Simulation summary

* bare α-Al2O3(0001), band of the rock of CH3 bonded to Si (the highest in wavenumber of 3 such; 3 modes per cell) at the reacting site after the step SiMe3(NMe2) → SiMe3* + NMe2*, 1.4 nm² cell: r2SCAN+rVV10 (remark: such values missed their lab check in r2SCAN+rVV10; the product may have lower forms) minimum harmonic wavenumber among the band's modes 867 cm^-1, upper end of the band's harmonic frequency range 878 cm^-1, harmonic IR band position for out-of-plane polarization 868 cm^-1, harmonic vibrational wavenumber for polarisation in the surface plane 874 cm^-1
* Q³ α-cristobalite SiO$_2$(101) surface (4.9 SiOH nm⁻²), band of the C-O stretch of CO bonded to Mo (the lower in wavenumber of 2 such; 4 modes per cell) at the reacting site after the step Mo(CO)6 → Mo(CO)5* + CO, cell covering 1.6 square nanometres: r2SCAN+rVV10 (remark: such values missed their lab check in r2SCAN+rVV10; the product may have lower forms) minimum harmonic wavenumber among the band's modes 1972 cm^-1, upper end of the band's harmonic frequency range 2053 cm^-1, harmonic IR band position for out-of-plane polarization 2006 cm^-1, harmonic vibrational wavenumber for polarisation in the surface plane 1994 cm^-1
* OH/H-terminated Ge(100)-(2×1) (one of each per dimer, all OH on the same side of the dimer row), band of the Ge-O stretch of OH bonded to Ge (2 modes per cell) at the reacting site before the step O-H* + Hf(NMe2)4 → O-Hf(NMe2)3* + HNMe2, cell covering 1.3 square nanometres: r2SCAN+rVV10 minimum harmonic wavenumber among the band's modes 642 cm^-1, upper end of the band's harmonic frequency range 652 cm^-1
* H-passivated Si(100)-2×1 surface made up of H–Si–Si–H dimers, band of the Si-H stretch of SiH bonded to three Si (2 modes per cell) at the reacting site after the step Si-H* + Si(nPr)Cl3 → Si-Si(nPr)Cl2* + HCl, cell covering 1.2 square nanometres: r2SCAN+rVV10 (remark: the product may have lower forms) minimum harmonic wavenumber among the band's modes 2174 cm^-1, upper end of the band's harmonic frequency range 2179 cm^-1
* clean Ru(0001) surface, band of the antisymmetric C-H stretch of CH3 bonded to N (the higher in wavenumber of 2 such; 7 modes per cell) at the reacting site after the step Hf(NMe2)4 → Hf(NMe2)3* + NMe2*, cell covering 1.0 square nanometres: r2SCAN+rVV10 (remark: such values missed their lab check in r2SCAN+rVV10; the product may have lower forms) minimum harmonic wavenumber among the band's modes 2990 cm^-1, upper end of the band's harmonic frequency range 3080 cm^-1
* amorphous Si2N2O with 1.7 NH2, 3.4 OH and 3.4 NH per nm², band of the scissor of NH2 bonded to Si (2 modes per cell), 1.2 nm² cell: r2SCAN+rVV10 (remark: such values missed their lab check in r2SCAN+rVV10; one small patch, and a learned potential made the glass) minimum harmonic wavenumber among the band's modes 1570 cm^-1, upper end of the band's harmonic frequency range 1581 cm^-1, harmonic IR band position for out-of-plane polarization 1580 cm^-1, harmonic vibrational wavenumber for polarisation in the surface plane 1574 cm^-1
* clean Mo(110) surface, band of the antisymmetric C-H stretch of CH3 bonded to C (2 modes per cell) at the reacting site after the step EtSH → SEt* + H* (EtSH dissociates at a bond to H), cell covering 1.1 square nanometres: r2SCAN+rVV10 (remark: such values missed their lab check in r2SCAN+rVV10; the product may have lower forms) minimum harmonic wavenumber among the band's modes 3088 cm^-1, upper end of the band's harmonic frequency range 3093 cm^-1
* clean Si0.75Ge0.25(001)-2×1, band of the rock of SiH3 bonded to Si (mixed with the motion of the slab's own bonds; 2 modes per cell) at the reacting site after the step SiH4(g) → SiH3* + H* (at the two atoms of one dimer (bare Si and bare Si)), cell covering 2.4 square nanometres: r2SCAN+rVV10 (remark: the product may have lower forms) minimum harmonic wavenumber among the band's modes 517 cm^-1, upper end of the band's harmonic frequency range 522 cm^-1
* β-Si$_3$N$_4$(10$\bar{1}$0) (NH$_2$: 4.5 nm⁻², NH: 4.5 nm⁻²), band of the bend of NH bonded to two Si (mixed with the antisymmetric Si-N stretch of NH bonded to two Si; 6 modes per cell), cell covering 1.3 square nanometres: r2SCAN+rVV10 (remark: such values missed their lab check in r2SCAN+rVV10) minimum harmonic wavenumber among the band's modes 1152 cm^-1, upper end of the band's harmonic frequency range 1170 cm^-1
* hydroxylated ($\bar{1}$11) face of monoclinic-phase HfO$_2$ with singly coordinated OH at 2.3 nm⁻² and bridging OH at 2.3 nm⁻², band of the C-O stretch of CO bonded to Mo (the lower in wavenumber of 2 such; 2 modes per cell) at the reacting site after the step Mo(CO)6 → Mo(CO)5* + CO, cell covering 1.3 square nanometres: r2SCAN+rVV10 (remark: such values missed their lab check in r2SCAN+rVV10; the product may have lower forms) minimum harmonic wavenumber among the band's modes 2034 cm^-1, upper end of the band's harmonic frequency range 2064 cm^-1, harmonic IR band position for out-of-plane polarization 2034 cm^-1, harmonic vibrational wavenumber for polarisation in the surface plane 2050 cm^-1
* hydroxylated wurtzite ZnO(0001) slab carrying 5.6 bridging OH groups per square nanometer, band of the rock of CH3 bonded to Si (mixed with the antisymmetric Si-C stretch of CH3 bonded to Si; the 2nd highest in wavenumber of 3 such; 2 modes per cell) at the reacting site after the step O-H* + SiMe3(NMe2) → O-SiMe3* + HNMe2, cell covering 1.1 square nanometres: r2SCAN+rVV10 (remark: such values missed their lab check in r2SCAN+rVV10; the slab has an unscreened polarization field; the product may have lower forms) minimum harmonic wavenumber among the band's modes 741 cm^-1, upper end of the band's harmonic frequency range 751 cm^-1
* Co(0001), with a full layer of H in fcc hollows, band of the in-plane vibration of H bonded to three Co (mixed with the up-and-down vibration of H bonded to three Co; the highest in wavenumber of 4 such; 6 modes per cell), cell covering 0.8 square nanometres: r2SCAN+rVV10 (remark: such values missed their lab check in r2SCAN+rVV10) minimum harmonic wavenumber among the band's modes 1172 cm^-1, upper end of the band's harmonic frequency range 1179 cm^-1
* AlN(10-10), with one NH2 on each top Al and one H on each top N, band of the antisymmetric Al-N stretch of NH bonded to three Al (mixed with the skeletal bend at NH bonded to three Al; skeletal bend at Al bonded to four N; 9 modes per cell), 0.9 nm² cell: r2SCAN+rVV10 minimum harmonic wavenumber among the band's modes 649 cm^-1, upper end of the band's harmonic frequency range 684 cm^-1
* hydroxylated bixbyite In$_2$O$_3$(111) surface with 3.4 bridging OH/nm², band of the skeletal bend at Mo bonded to Cl and three O (mixed with the skeletal bend at In bonded to six O; 3 modes per cell) at the reacting site after the step O-H* + MoO2Cl2 → O-MoO2Cl* + HCl, cell covering 1.8 square nanometres: r2SCAN+rVV10 (remark: such values missed their lab check in r2SCAN+rVV10; the product may have lower forms) minimum harmonic wavenumber among the band's modes 335 cm^-1, upper end of the band's harmonic frequency range 343 cm^-1, harmonic IR band position for out-of-plane polarization 343 cm^-1, harmonic vibrational wavenumber for polarisation in the surface plane 338 cm^-1